DFT results

When amorphous Ge–Sb–Te–S (25 at.% Ge, 20 at.% Sb, 16 at.% Te and 39 at.% S) is calculated with r²SCAN+rVV10 (remark: a learned potential made the glass), the density is 4.377 g/cm³, the Young's modulus is 23.5 GPa, the mean coordination is 2.76, the mean bond length is 2.507 Å and the formation energy is -0.131 eV/atom.

We ran r²SCAN with HSE06's shift on amorphous Hf50Ti38Zr12 oxide (remark: a learned potential made the glass) and found that its computed Tauc gap is 4.19 eV and its refractive index at 633 nm is 2.245.

We ran r2SCAN on amorphous SiLaO$_{x}$ (Si:La = 93:7) (remark: a learned potential made the glass) and found that its static dielectric constant is 5.32.

We ran r²SCAN with HSE06's shift on amorphous Si$_{0.5}$B$_{0.22}$Na$_{0.18}$Al$_{0.1}$O$_{x}$ (remark: a learned potential made the glass) and found that its computed Tauc gap is 6.78 eV and its refractive index at 633 nm is 1.463.

We ran r²SCAN+rVV10 on amorphous Si76La24 oxynitride with 25% N (remark: a learned potential made the glass) and found that its density is 3.728 g/cm³, its Young's modulus is 101 GPa, its mean coordination of the cations is 4.74, its mean bond length is 1.985 Å and its formation energy is -2.66 eV/atom.

When amorphous Ga19Te81 is calculated with r²SCAN with HSE06's shift (remark: a learned potential made the glass), the refractive index at 1550 nm is 4.334.

When amorphous Mg$_{0.41}$Al$_{0.35}$Ta$_{0.17}$Si$_{0.07}$O$_{x}$ is calculated with r2SCAN (remark: a learned potential made the glass), the formation energy is -2.991 eV/atom.

When amorphous Ge–Te–Se (15 at.% Ge, 5 at.% Te and 80 at.% Se) is calculated with r²SCAN+rVV10 (remark: a learned potential made the glass), the density is 4.315 g/cm³, the Young's modulus is 13.3 GPa, the mean coordination is 2.30, the mean bond length is 2.390 Å and the formation energy is -0.0494 eV/atom.

When amorphous Ti51Bi40Nb9 oxide is calculated with r²SCAN+rVV10 (remark: a learned potential made the glass), the density is 6.362 g/cm³, the Young's modulus is 87.3 GPa, the mean coordination of the cations is 5.79, the mean bond length is 2.115 Å and the formation energy is -2.58 eV/atom.

We ran r²SCAN with HSE06's shift on amorphous SiPO$_{x}$ (Si:P = 79:21) (remark: a learned potential made the glass) and found that its computed Tauc gap is 7.88 eV and its refractive index at 633 nm is 1.495.

When amorphous Hf$_{0.3}$Nb$_{0.27}$Ti$_{0.23}$La$_{0.2}$O$_{x}$ is calculated with r2SCAN (remark: a learned potential made the glass), the static dielectric constant is 22.3.

We ran r2SCAN on amorphous Co–Ti–Si–B (60 at.% Co, 19 at.% Ti, 7 at.% Si and 14 at.% B) (remark: a learned potential made the glass) and found that its density is 7.230 g/cm³, its mean coordination is 12.2, its mean bond length is 2.497 Å and its formation energy is -0.180 eV/atom.

We ran r²SCAN with HSE06's shift on amorphous gallium-selenium (30 at.% Ga and 70 at.% Se) (remark: a learned potential made the glass) and found that its refractive index at 1550 nm is 2.650.

When amorphous Zr51Si32Hf17 oxide is calculated with r²SCAN with HSE06's shift (remark: a learned potential made the glass), the computed Tauc gap is 5.50 eV and the refractive index at 633 nm is 1.933.

We ran r²SCAN with HSE06's shift on amorphous silicon boron magnesium oxynitride (Si$_{0.64}$B$_{0.28}$Mg$_{0.08}$O$_{1.166}$N$_{0.41}$) (remark: a learned potential made the glass) and found that its computed Tauc gap is 5.75 eV and its refractive index at 633 nm is 1.626.

When amorphous C90N5Si5 at 3.523 g/cm³ is calculated with r²SCAN+rVV10 (remark: a learned potential made the glass), the Young's modulus is 857 GPa, the mean coordination is 3.97, the mean bond length is 1.570 Å, the formation energy is 0.588 eV/atom and the pressure is 23 GPa.

We ran r2SCAN on amorphous Ti$_{0.55}$Hf$_{0.27}$Al$_{0.18}$O$_{x}$ (remark: a learned potential made the glass) and found that its static dielectric constant is 21.0.

When amorphous Si91Sr9 oxide is calculated with r²SCAN+rVV10 (remark: a learned potential made the glass), the density is 2.485 g/cm³, the Young's modulus is 65.7 GPa, the mean coordination of the cations is 4.19, the mean bond length is 1.750 Å and the formation energy is -3.00 eV/atom.

We ran r²SCAN with HSE06's shift on amorphous Ge–Te–Se (15 at.% Ge, 78 at.% Te and 7 at.% Se) (remark: a learned potential made the glass; this method failed a lab check: Tauc gap, between like materials) and found that its computed Tauc gap is 0.701 eV.

When amorphous Ge–Te–Se (46 at.% Ge, 5 at.% Te and 49 at.% Se) is calculated with r²SCAN with HSE06's shift (remark: a learned potential made the glass; this method failed a lab check: Tauc gap, between like materials), the computed Tauc gap is 0.990 eV.

When amorphous Ge–Sb–Te (35 at.% Ge, 15 at.% Sb and 50 at.% Te) is calculated with r²SCAN+rVV10 (remark: a learned potential made the glass), the density is 5.632 g/cm³, the Young's modulus is 25.6 GPa, the mean coordination is 2.90, the mean bond length is 2.757 Å and the formation energy is 0.0553 eV/atom.

When amorphous Ge–Sb–S (17 at.% Ge, 44 at.% Sb and 39 at.% S) is calculated with r²SCAN with HSE06's shift (remark: a learned potential made the glass; this method failed a lab check: Tauc gap, between like materials), the computed Tauc gap is 0.674 eV.

We ran r²SCAN+rVV10 on amorphous Si–As–Se (45 at.% Si, 25 at.% As and 30 at.% Se) (remark: a learned potential made the glass) and found that its density is 3.552 g/cm³, its Young's modulus is 40.3 GPa, its mean coordination is 3.14, its mean bond length is 2.359 Å and its formation energy is -0.103 eV/atom.

When amorphous La$_{0.6}$Zr$_{0.4}$O$_{x}$ is calculated with r2SCAN (remark: a learned potential made the glass), the static dielectric constant is 25.5.